DFT results

Calculations on the splitting of Si(OH)3-OH at its Si-O bond by H2PO4⁻ dissolved in water (explicit solvation by 3 further H2O, 1 mol dm⁻³ etchant, associative mechanism as an alternative to the lowest route found) with LC-ωPBE-D3(BJ)/SMD//B3LYP-D4 (remark: this method missed its lab check) yield a Δ‡G at 25 °C (greatest increase from the reactants or any preceding local minimum) of 54.8 kJ/mol.